Computed values

When In_3/TiN(111)-Ti (clean surface, Ti-terminated) (lowest-energy geometry found, no chemical reaction with the support) is calculated with r2SCAN+rVV10 (remark: this method missed its lab check; the slab's magnetism may be an artefact), the energy released per atom when isolated adatoms aggregate into the cluster (positive if exothermic) is 0.20 eV and the per-atom atomization energy of the supported cluster, to free atoms and the bare surface is 3.47 eV.

We ran rev-vdW-DF2//r2SCAN+rVV10 on the reaction SiH2Cl2(g) → SiHCl2* + H* (dissociative adsorption; SiHCl2 goes to the C atom and H to the Si atom) at two bonded surface atoms (bare Si and bare C) on otherwise hydrogen-covered 4H-SiC(11-20) (periodic surface cell, 1.07 nm²) (remark: r2SCAN+rVV10 missed its lab check on barriers) and found that its barrier height referenced to the adsorbed state is 0.14 eV, its transition-state energy relative to the separated reactants is -0.32 eV, its reverse barrier is 2.00 eV and its maximum uphill energy along the reaction pathway, from any state to any later one is 0.14 eV.

We ran transition-state theory on rev-vdW-DF2//r2SCAN+rVV10 on the reaction [C2H3O2]* + Mo(CO)6 → [C2H3O2]Mo(CO)5* + CO at a full inhibitor layer of acetic acid (bound by AcOH → C2H3O2* + ½ H2; 7.4 per nm²) on bare W(110) (1.48 nm² cell, gas at 10 Pa) (remark: not checked against measurements; with estimated vibrations) and found that its activation energy for reaction out of the adsorbed state from the Arrhenius equation at 250 °C is 1.31 eV, its log10[k(250 °C)/s⁻¹] for the adsorbed precursor state reacting is -2.7, its log10 of the rate constant of the reverse reaction in s⁻¹ at 250 °C is 5.3 and its log10 γ (γ = reaction probability per collision) at 250 °C is -17.2.

When an O atom (bonded to 3 In; 3.43 Å from the defect) at interstitial H (charge -1; as a hydroxyl; nearest metals In at 2.7 Å, In at 2.7 Å, In at 2.9 Å, In at 3.1 Å and Zn at 3.1 Å) in amorphous oxide of In and Zn in the atomic ratio 1:1 is calculated with LAK on r2SCAN geometries (remark: such values missed their lab check; a learned potential made the glass; it may ionize in a larger cell; metals trap two of the electrons, and in HSE06 such forms are almost never as stable as charge +1; includes a lasting rearrangement of the glass), the ¹⁷O C_Q is 4.94 MHz.

We ran DFT-HSE06 on Gd,Ta-codoped polar orthorhombic Hf0.5Zr0.5O2 (Pca2₁) with 6.25% Gd and 6.25% Ta on the cation sites (zero stress, single Hf14Zr14Gd2Ta2O64 SQS, single domain, axis 1 ∥ long axis, axis 3 ∥ P (fluorite reference)) (remark: not checked against measurements) and found that its elastic stiffness coefficient c44 (Voigt notation) is 91 GPa, its elastic stiffness coefficient c55 (Voigt notation) is 82 GPa and its elastic stiffness coefficient c66 (Voigt notation) is 123 GPa.

We ran B2GP-PLYP-D3(BJ)//ωB97X-D3(BJ) on the gas-phase dissociative ionization e⁻ + S(OH)(OiPr) → S(OH)⁺ + OiPr + 2 e⁻ (remark: not checked against measurements) and found that its minimum energy thermochemically required for the reaction at 0 K is 12.12 eV.

We ran rev-vdW-DF2//r2SCAN+rVV10 on H2O adsorbed on unsupported graphene (non-dissociative adsorption, θ = 0.77 nm⁻²) and found that its energy of adsorption, negative when adsorption is favorable is -0.11 eV.

We ran RPA+rSE@PBEsol//r2SCAN+rVV10 on NH3 adsorbed on dried amorphous SiO2, with strained, exposed Si and 1.4 free OH per nm² (coverage 0.69 per nm², intact) (remark: the same calculation in CCSD(T)-corrected RPA+rSE missed its lab check; one small patch, and a learned potential made the glass; the surface is metastable, as it has a lower form) and found that its energy of adsorption, negative when adsorption is favorable is -1.55 eV.

We ran r2SCAN ΔSCF on a metal with a share of the trapped electrons at an O vacancy holding one H (charge -1; with two electrons trapped on metals) in amorphous InGaZnO4 with a low mass density of 5.53 g cm⁻³ (remark: not checked against measurements; a learned potential made the glass; without the cell's charged background, about 0.2 eV higher per unit of positive charge; some sites may ionize in a larger cell; some sites aren't minima in HSE06; some sites include a lasting rearrangement of the glass; most sites are probably less stable than at charge +1) and found that its lowest shift in Zn 2p core-electron binding energy (ΔCEBE) among 10 zinc sites, measured from the zinc mean in the defect-free film is -0.65 eV and its XPS binding-energy shift of Zn 2p from the zinc average in the defect-free film (highest value among 10 sites where the probed atom is Zn) is 0.66 eV.

When a bismuth-for-indium substitution (BiIn) in bixbyite In2O3 (charge-state-specific ground-state geometry) is calculated with DD-r2SCAN (remark: not checked against measurements), the ΔV_rel (q = +2, E_F = E_V) is 3.9 Å^3, the defect relaxation volume in charge state +2 at E_F = E_CBM is 15.3 Å^3, the strain derivative of the defect formation energy, dE_f/dε, for biaxial tension in the (001) plane, q = +2, E_F at the VBM is -44 meV/%, the strain sensitivity of the defect formation energy under [110] uniaxial tensile stress, signed minimum over orientations (q = +2, Fermi level at VBM) is -30 meV/% and the max ∂E_form/∂ε for [110] uniaxial stress, tension positive, maximum taken over orientations, charge state q = +2, ε_F = VBM is 0 meV/%.

When the reaction SnF4(NH3)(g) + e⁻ → SnF3(NH3)⁺(g) + F(g) + 2e⁻ is calculated with ωB97M-V//ωB97X-D3(BJ) (remark: not checked against measurements), the minimum energy thermochemically required for the reaction at 0 K is 12.54 eV.

We ran r2SCAN-D4//PBE0-D3(BJ) on the gas-phase reaction P(OEt)3 → P(OEt)2 + OEt (remark: not checked against measurements) and found that its DH_298 (bond dissociation enthalpy) is 356.1 kJ mol⁻¹.

When an O atom (of a hydroxyl; neighbours Ga at 1.90 Å (which has 4 O), Ga at 1.93 Å (5 O); H at 0.997 Å; 1.0 Å from the defect) at an O vacancy holding two H (charge +2; as one H on metal and a hydroxyl; the missing O was bonded to 1 In and 3 Ga; nearest metals Ga at 1.9 Å, Ga at 2.2 Å, Ga at 2.3 Å, In at 2.5 Å and Ga at 3.6 Å) in amorphous oxide of In and Ga in the atomic ratio 1:5 is calculated with LAK ΔSCF on r2SCAN geometries (remark: a learned potential made the glass; without the cell's charged background, about 0.2 eV higher per unit of positive charge), the core-electron binding energy shift ΔCEBE of O 1s from the O mean in the defect-free film is 2.08 eV.

When thermal Mo ALD on Mo(110) using sequential pulses of CpMo(CO)2(NO), NH3 and H2 (doses: 10 Pa for 2 s then 100 Pa for 10 s then 100 Pa for 10 s, with 5 s purges) is calculated with a mean-field microkinetic model on r2SCAN+rVV10//rev-vdW-DF2 (worse than guessing on published processes) (remark: this model missed its lab check; the model has no sink for the precursor's carbon, so any that stays limits growth; no growth of Mo, with solid MoC favoured; that may be false, as this functional puts deposition too far uphill; not yet steady), the net Mo growth per cycle at 400 °C is 0.061 atoms/nm².

When a monovacancy paired with a gallium substitutional (VSi–GaSi) in Si (spin magnetic moments of 0 and 1 μB in charge states +1 and 0, respectively) is calculated with DFT-HSE06, the mass-weighted atomic displacement between the relaxed +1 and 0 charge states is 3.11 amu^½ Å and the maximum atomic displacement between charge states +1 and 0 is 0.31 Å.

When B-doped wurtzite AlN with B on 16.7% of cation sites (stress-free, one Al40B8N48 SQS, most favourable unconstrained ferroelectric reversal path identified in a cell of 48 f.u.) is calculated with HSE06 on r2SCAN+rVV10 geometries, the computed E_g (at the transition state) is 5.4 eV.

We ran HISS on F-doped amorphous In-Zn-O (one F_O, In:Zn = 5:1) (former O site (4 × In, originally 2.08, 2.17, 2.28, 2.29 Å), E_F at CB edge, vs. 1/2 F2 and 1/2 O2) (remark: a learned potential made the glass; not checked against measurements; one site in one model) and found that its formation energy in charge state +1 is -1.16 eV.

We ran transition-state theory with Eckart tunneling on ωB97M-V//ωB97X-D3(BJ) on Rh(CH2CHCH2)(CO)2 + HI → RhH(CH2CHCH2)I(CO)2 (gas phase, oxidative addition) (remark: this method missed its lab check on rates; part of the path wasn't followed, so the barrier may be higher; overstated, as the saddle lies below the reactants; may be far slower at low pressure) and found that its log10 of the bimolecular rate constant in cm³/(molecule·s) at 100 °C (high-pressure limit) is -14.4, its log10 of the bimolecular rate constant in cm³/(molecule·s) at 200 °C (high-pressure limit) is -14.3, its log10 of the bimolecular rate constant in cm³/(molecule·s) at 300 °C (high-pressure limit) is -14.1 and its log10 of the bimolecular rate constant in cm³/(molecule·s) at 400 °C (high-pressure limit) is -14.0.

We ran r2SCAN on r2SCAN+rVV10 geometries on a surface Ru atom (bonded to 9 Ru, and to N of the adsorbate; 0.1 Å above the adsorbate-free surface's top heavy atom) beside intact adsorbed Hf(NEtMe)4 on bare Ru(0001) slab (adsorbate coverage of 0.63 per nm²) and found that its Ru Bader charge (ground state) is 0.00 e and its q_Bader(Ru) with the core hole (hole charge included) is -0.26 e.

When HfO2 in the monoclinic P21/c phase, Al substituting on 3.12% of cation sites and F on 1.56% of anion sites (cell and ions relaxed to zero stress, single Hf31AlO63F SQS cell) is calculated with DFT-r2SCAN (remark: not checked against measurements), the total energy difference with respect to the polar Pca2_1 polymorph is -60.7 meV per formula unit.

When the reaction Si-CH3 + H2O → Si-OH + CH4 of one molecule with one Si-CH3 bond in hydrogenated amorphous silicon carbonitride (SiCN:H) with 39% H (modelled as Si36N22C28H54) (at one 1.87 Å bond picked as typical, with the attacked Si bonded to 1 H and 3 C, and the leaving C to 3 H and 1 Si at angles of 105°, 113° and 114° to the bond) is calculated with PBE0-D3(BJ) on r2SCAN+rVV10 geometries (remark: the same calculation in r2SCAN+rVV10 missed its lab check on reaction energies; the glass is a bond-switching model), the overall reaction energy from the separated molecule and glass to the reacted glass and gaseous by-product (negative if exothermic) is -1.13 eV.

When a slab model of the monoclinic ZrO2 (-101) surface (P21/c, free-standing, 8 cation layers) (4 H2O(ads) per side per cell, cell area 35 Å²) is calculated with one-shot HSE06 on r2SCAN+rVV10 orbitals and geometries (remark: this method missed its lab check; some molecules are loosely bound and turn easily; sensitive to the arrangement of H; the k-mesh can miss a band edge), the IE from the bulk valence band edge (two-face mean) is 6.99 eV.

When TiSi2 (Cmcm) is calculated with DFT-r2SCAN, the unrelaxed bulk modulus (homogeneous strain, fixed internal coordinates) is 145 GPa.

When a boron-for-beryllium substitution (BBe) in wurtzite BeO (P6_3mc) (orientationally averaged, 1×10²⁰ cm⁻³ defects in the -1 charge state, B displaced from the lattice site on relaxation, without phonon–carrier scattering) is calculated with HSE06 (partly with r2SCAN force constants) + T-matrix and Boltzmann transport (remark: the same calculation in r2SCAN missed its lab check on dopants that give free carriers), the lattice thermal conductivity at room temperature with defect scattering from the mass difference only is 378 W/mK.

When zinc blende Al0.67Sc0.33N co-doped with 4.17% Ca and 4.17% Si on the cation sites (cell and ions relaxed to zero stress, single Al28Sc16Si2Ca2N48 SQS cell) is calculated with r2SCAN+rVV10 (remark: not checked against measurements), the energy difference from the wurtzite phase, E − E_wurtzite is 100.2 meV per formula unit.

We ran HISS on a phosphorus-for-oxygen substitution (PO) in MgO (spin magnetic moments of 1 and 2 μB in charge states +2 and +1, respectively) (remark: one charge is never the lowest (negative U); this method missed its lab check) and found that its transition level ε(2+/+) measured from the VBM is 2.35 eV and its transition level ε(2+/+) measured down from the CBM is 5.46 eV.

We ran r2SCAN+rVV10 on adsorbed HCOOH on an unsupported WSe2 monolayer (non-dissociative adsorption, θ = 0.66 nm⁻²) (remark: not checked against measurements) and found that its energy of adsorption, negative when adsorption is favorable is -0.25 eV.

We ran LAK on LaNi2In (Pmma) (r²SCAN geometry, b < a < c setting) and found that its ρ₀λ product along a (constant mean free path approximation) is 16.4 ×10⁻¹⁶ Ω m², its b-axis ρ₀λ figure of merit in the constant-mean-free-path approximation is 15.3 ×10⁻¹⁶ Ω m², its resistivity–mean free path product for transport along c, constant-λ approximation is 21.2 ×10⁻¹⁶ Ω m² and its ratio λ/⟨σ⟩ of mean free path to direction-averaged conductivity (constant λ) is 17.3 ×10⁻¹⁶ Ω m².

We ran rev-vdW-DF2 on MoI4* + SiCl3* → MoI3* + SiCl3I* on Mo3Si(110) (Si termination) (remark: this method puts whole depositions too far uphill; an adsorbed state has a lower form, perhaps behind a barrier) and found that its ΔE_rxn (species adsorbed separately) is 0.57 eV.

We ran detailed balance with unit sticking on r2SCAN+rVV10//rev-vdW-DF2 on PH3 adsorbate on IrSi(011) with Si termination, indexed with axes b < a < c (remark: the same calculation in rev-vdW-DF2 missed its lab check on binding energies) and found that its common logarithm of the desorption rate coefficient k_des in s⁻¹ at 200 °C is 1.9, its common logarithm of the desorption rate coefficient k_des in s⁻¹ at 300 °C is 4.4 and its common logarithm of the desorption rate coefficient k_des in s⁻¹ at 400 °C is 6.1.

We ran ωB97M-V//ωB97X-D3(BJ) on gaseous InBr3(thf) (name: tribromo(tetrahydrofuran)indium) and found that its contribution of indium 5s atomic orbitals to the molecular orbital holding the excess electron in the relaxed anion is 41 %, its contribution of bromine 4p atomic orbitals to the molecular orbital holding the excess electron in the relaxed anion is 40 %, its contribution of indium 5p atomic orbitals to the molecular orbital holding the excess electron in the relaxed anion is 12 %, its residual weight of the relaxed anion's extra-electron orbital after projecting out the occupied free-atom shells is 4 % and its r_rms of the extra electron's orbital in the relaxed anion is 2.5 Å.

We ran r2SCAN-D4/SMD//B3LYP-D4 on HF-mediated Si–O bond scission in the SiO2 model cluster Si(OSiH3)(OH)2-OSiH3 in water (no further explicit waters, etchant at 1 mol/L, an alternative to the lowest path found, associative path) (remark: this method missed its lab check) and found that its Gibbs free energy barrier at 25 °C (largest rise from the reactants or any preceding minimum) is 93.0 kJ mol⁻¹.